First-principles data

With PET-OMat-S+D3(BJ) (machine-learned potential), we obtain for Rb4NaI5 (space group Immm) a formation energy of -1.69 eV per atom. Calculations on SrPbHf2O6 (space group Pmma) (Pmma ordering, 67% unlike pairs) with TPSS (remark: doubtful: it includes the strain energy of another functional's geometry) yield a formation energy of -3.04 eV per atom.